Simulation summary

HSE06 predicts that a missing indium atom near the interface of In0.5Ga0.5As coherently grown on InP(001) (interface 1, 5.1 Å into In0.5Ga0.5As, 4×As coordination) (remark: one site in one model; a metastable level; the defect moves or rebonds away from this site; this method missed its lab check) has a vertical level above valence band of In0.5Ga0.5As (charge +3 to +2) of 0.60 eV, a relaxation energy after the vertical transition (charge +3 to +2) of 0.32 eV, a vertical level above valence band of In0.5Ga0.5As (charge +2 to +3) of -0.18 eV, a relaxation energy after the vertical transition (charge +2 to +3) of 0.46 eV and a mass-weighted displacement ΔQ between the charge states (+3/+2) of 8.5 amu^½ Å.